Compound	Symmetry	Functional	Lowest zone-centre optic mode frequency (negative when imaginary) [1/cm]
ordered Cd0.5Hg0.5Te	P3m1	DFT (PBEsol)	21.54